r²SCAN+rVV10 gives an F atom (in F2S; bonded to S; one of 2 alike) of reacted SF4 (split into F2S (on Si) and 2 × F (on Si)) on H-terminated Si(100)-(2×1) (one H per dimer atom) (adsorbate coverage of 0.85 per nm²) (remark: other products may be lower) a bond length F-S of 1.76 Å and a height above the adsorbate-free surface's top heavy atom of -2.0 Å. PBEsol ΔSCF on r²SCAN+rVV10 geometries gives a C atom (bonded to 3 H and C) of intact adsorbed acetic acid on pristine p(2×2)-reconstructed Ge(100) with buckled dimers (adsorbate coverage of 0.78 per nm²) (remark: not checked against measurements; less sure, as electrons probably drifted into a level that the hole pulls down) a core-level C 1s binding-energy shift (relative to C bonded to 3 H and C in gaseous AcOH) of -0.51 eV. harmonic transition-state theory on r²SCAN+rVV10//rev-vdW-DF2 gives the reaction SiH4* + Cl* → SiH3* + HCl* on Si-terminated C54-TiSi2(111) precovered with 10.3 Cl per nm² (1.36 nm² cell) (remark: the same calculation in rev-vdW-DF2 missed its lab check on clean surfaces' barriers; the surface itself rearranges; the layer rearranges into a lower form than its reference; the layer has a lower arrangement that the search missed; the layer rearranges into a higher form than its reference, and a lower one may exist; may include a further rebuilding of the surface; a lower path may have been missed; only an estimate, as no saddle converged) a log10 of the forward rate constant in s⁻¹ (200 °C, per site at unit coverages) of -15.5, a log10 of the forward rate constant in s⁻¹ (300 °C, per site at unit coverages) of -11.0 and a log10 of the forward rate constant in s⁻¹ (400 °C, per site at unit coverages) of -7.8. HSE06 predicts that interstitial H in B-Ta2O5 (C2/c) (with the pure elements as reservoirs) (remark: a lower state may be missing; not checked against measurements) has a formation energy with Fermi level in mid gap of -1.00 eV, a most stable charge with Fermi level in mid gap of 1 e, a formation energy with Fermi level at valence band top (charge +1) of -3.38 eV, a formation energy with Fermi level at valence band top (charge 0) of 1.07 eV and a formation energy with Fermi level at valence band top (charge -1) of 5.52 eV. r²SCAN ΔSCF on r²SCAN+rVV10 geometries predicts that an N atom (bonded to 2 C and Zr; accepting an H bond from O) of intact adsorbed ZrCp(NMe2)3 on amorphous InGaZnO4 with a surface OH density of 6.9 nm⁻² (adsorbate coverage of 0.86 per nm²) (remark: not checked against measurements; one small patch, and a learned potential made the glass; the surface is metastable, as it has a lower form; at best metastable, as a reacted form is lower) has a core-level N 1s binding-energy shift (relative to N bonded to 2 C and Zr in gaseous ZrCp(NMe2)3) of 0.01 eV, an initial-state part of the N 1s shift (relative to N bonded to 2 C and Zr in gaseous ZrCp(NMe2)3) of 1.19 eV and a final-state (screening) part of the N 1s shift (relative to N bonded to 2 C and Zr in gaseous ZrCp(NMe2)3) of -1.18 eV. r²SCAN+rVV10 predicts that the band of the antisymmetric Si-Cl stretch of Cl bonded to Si (one mode per cell) at the reacting site after the step O-H* + SiHCl3 → O-SiHCl2* + HCl on amorphous SiO2 surface with 4.1 OH groups per nm² (cell covering 1.5 square nanometres) (remark: such values missed their lab check in r2SCAN+rVV10; one small patch, and a learned potential made the glass; the product may have lower forms) has a harmonic wavenumber of 579 cm-1 and a harmonic wavenumber with D in place of H of 545 cm-1. binary-encounter-Bethe (BEB) theory on Hartree-Fock orbitals with an ωB97M-V threshold predicts that gaseous SiCl(OMe)3 (name: chlorotrimethoxysilane) (remark: not checked against measurements) has a total electron-impact ionization cross section at 100 eV of 17.6 Å², a total electron-impact ionization cross section at 200 eV of 14.4 Å², a total electron-impact ionization cross section at 500 eV of 8.69 Å² and a total electron-impact ionization cross section at 1000 eV of 5.31 Å². CCSD(T)//ωB97X-D3(BJ) predicts that OsH → Os + H (gas phase) (remark: not checked against measurements) has a bond dissociation energy at 0 K of 2.49 eV. HSE06 on r²SCAN geometries predicts that an O atom (bonded to 2 In and 1 Ga at 1.83 to 2.12 Å) in amorphous In-Ga-Zn oxide (In:Ga:Zn = 2:2:1) (defect-free, quenched sample 3) (remark: such values missed their lab check; a learned potential made the glass) has a quadrupole coupling C_Q of ¹⁷O of 4.19 MHz. HSE06 gives Os on In's site in bixbyite In2O3 (Ia-3) (in its lowest form at each charge) (remark: the supercell may bias an open shell's anisotropy; not checked against measurements) a change in formation energy at a hydrostatic volume change of -1.5% (charge +3, Fermi level at the valence band top) of 10 meV, a change in formation energy at a hydrostatic volume change of +1.5% (charge +3, Fermi level at the valence band top) of -15 meV, a change in formation energy at -2% biaxial strain in the (001) plane in the most favourable orientation (charge +3, Fermi level at the valence band top) of 77 meV, a change in formation energy at +2% biaxial strain in the (001) plane in the most favourable orientation (charge +3, Fermi level at the valence band top) of 25 meV, a change in formation energy at -1% strain under uniaxial stress along [110] in the most favourable orientation (charge +3, Fermi level at the valence band top) of 9 meV and a change in formation energy at +1% strain under uniaxial stress along [110] in the most favourable orientation (charge +3, Fermi level at the valence band top) of -14 meV. r²SCAN-D4//rev-vdW-DF2 gives solid C12H28O4Si (SMILES CC(C)O[Si](OC(C)C)(OC(C)C)OC(C)C) (molecular crystal, sp. gr. I41/a, Z(primitive) = 2) (remark: the same calculation in rev-vdW-DF2 missed its lab check on differences between like compounds) a static sublimation energy (no vibrations) of 95.6 kJ/mol, a sublimation enthalpy at 298 K of 91.1 kJ/mol and a D4 dispersion part of the static sublimation energy of 64.7 kJ/mol. detailed balance with unit sticking on rev-vdW-DF2 predicts that cyclo[CH(SiCl3)CHCHCHCH] adsorbed on Si-terminated ZrSi2(021) (axes c < a < b) (remark: this method missed its lab check on binding energies) has a log10 of the desorption rate constant in s⁻¹ (200 °C) of 3.8, a log10 of the desorption rate constant in s⁻¹ (300 °C) of 6.5 and a log10 of the desorption rate constant in s⁻¹ (400 °C) of 8.3. r²SCAN gives N on C's site next to O on C's site in 4H-SiC (P63mc) (in its lowest form at each charge) (remark: the pair may not be bound; not checked against measurements) a lowest principal value of the elastic dipole (positive if it expands the crystal) (charge +2, Fermi level at the valence band top) of -12.9 eV, a middle principal value of the elastic dipole (positive if it expands the crystal) (charge +2, Fermi level at the valence band top) of -2.7 eV and a highest principal value of the elastic dipole (positive if it expands the crystal) (charge +2, Fermi level at the valence band top) of 12.3 eV. r²SCAN ΔSCF gives a complex of a native O interstitial and Cl substituting for O (O_i–Cl_O) in α-alumina (charge +1, atom: Cl with 4 Al at 2.17 to 2.30 Å and 8 O at 2.65 to 2.80 Å, part of the defect) (remark: such values missed their lab check, which had only other elements) a core-level Cl 2p binding-energy shift (relative to Cl on O's site at charge +1) of 0.02 eV, an initial-state part of the Cl 2p shift (relative to Cl on O's site at charge +1) of 0.06 eV and a final-state (screening) part of the Cl 2p shift (relative to Cl on O's site at charge +1) of -0.04 eV. r²SCAN+rVV10 on rev-vdW-DF2 geometries gives an ordered monolayer of the carboxylic acid C5H10O2 (R-COOH → RCOO* + ½ H2, R = butyl) on bare Ag(111) (3.97 molecules per nm², 2 per cell) (remark: not checked against measurements) a reaction energy per molecule (from the uncoated surface and the gas, negative if favourable) of -0.76 eV and a work function of the uncoated surface of 4.55 eV. scalar-relativistic r²SCAN gives the H–Al pair (neutral atoms, isolated) (spin-polarized (unrestricted), lowest state found) an expectation value of S² (1.2 Å apart) of 0.00 and an expectation value of S² (1.3 Å apart) of 0.00. PBEsol gives Pca2₁ ZrO2 with 3.12% Sr on cation sites, compensated by vacancies on 1.56% of O sites (polar-phase (111) in-plane lattice, ε_∥ = -3%, this phase in its lowest-energy epitaxial orientation, single quasirandom Zr31SrO63 supercell) (remark: not checked against measurements) an energy relative to the polar Pca21 film of -0.4 meV per formula unit. RPBE//rev-vdW-DF2 gives Ir(cyclo[CH2CHCHCHCHCH]) adsorbed at the (211) face of Ir (remark: the same calculation in rev-vdW-DF2 missed its lab check) a formation energy (against Ir(s), CH4(g) and H2(g)) of 6.05 eV. r²SCAN gives the bound S–vacancy pair, with the vacancy on the Al site, in cubic cobalt aluminide (CoAl) (Pm-3m) (S coordinated by 8 Co and 6 Al) (remark: not checked against measurements; run without spin, though r2SCAN would give the crystal moments; the small cell strains the interstitial, raising its energy) a binding energy of interstitial S to the vacancy (positive if they attract, without zero-point energy) of 5.90 eV and a binding energy of interstitial S to the vacancy (positive if they attract, with zero-point energy) of 5.94 eV. PW6B95-D3(BJ)//ωB97X-D3(BJ) predicts that the reactant complex of the gas-phase insertion MoOF4 + SiF2 → MoO(SiF3)F3 (singlet) (remark: not checked against measurements) has an enthalpy at 298 K relative to the separated reactants of -34.0 kJ/mol. DD-r²SCAN gives Sn on Zr's site in monoclinic ZrO2 (P21/c) (in its lowest form at each charge) (remark: not checked against measurements) a lowest principal value of the elastic dipole (positive if it expands the crystal) (charge -2, Fermi level at the valence band top) of 13.9 eV, a middle principal value of the elastic dipole (positive if it expands the crystal) (charge -2, Fermi level at the valence band top) of 16.9 eV and a highest principal value of the elastic dipole (positive if it expands the crystal) (charge -2, Fermi level at the valence band top) of 25.4 eV. PBEsol gives N_i diffusion in cubic boron arsenide (F-43m) (path: the lowest for long-range travel, charge -1) (remark: a rival form or path lies close; not checked against measurements) a migration volume (positive if pressure raises the barrier) of 0.9 Å³, a slope of the migration barrier with tensile biaxial strain in the (001) plane (minimum over orientations) of -30 meV/%, a slope of the migration barrier with tensile biaxial strain in the (001) plane (maximum over orientations) of -3 meV/%, a slope of the migration barrier with tensile strain under uniaxial stress along [110] (minimum over orientations) of -119 meV/% and a slope of the migration barrier with tensile strain under uniaxial stress along [110] (maximum over orientations) of 89 meV/%. HISS predicts that interstitial Co in monoclinic HfO2 (P21/c) (net spin 1 μB at charge 0 and 0 μB at charge -1) (remark: a lower electronic state was found; the host also self-traps holes; such values missed their lab check) has a vertical emission energy if radiative (hole capture at charge -1) of 5.00 eV. r²SCAN+rVV10 on r²SCAN geometries gives one impact of a neutral 15 eV He atom on uncovered W(100) substrate (incident along the normal, on a line that passes 1.18 Å from W at the top and 1.79 Å from W at the top, slab at 0 K, at the moment of the greatest force on the projectile) (remark: not checked against measurements; one trajectory, not a mean) a potential energy (relative to the slab at rest and the projectile far away) of 6.33 eV.